[MACE-MPA-0 (machine-learned potential)] ZnAg4Ca5 (#123), (110) face, film 7.8 angstroms in thickness: γ_surf = 0.54 J/m2
[PET-OMat-S (machine-learned potential)] L12 TiAl3 (Pm-3m), (111) surface, 11.4 Å film: γ_surf = 1.03 J/m2
[DFT-r2SCAN] PdTa (#129), (100) face, film 9.8 angstroms in thickness: γ_surf = 2.71 J/m2
[DFT-PBEsol] Ga2AlB2As5 (Cm), (010) surface, 7.4 Å film: γ_surf = 0.75 J/m2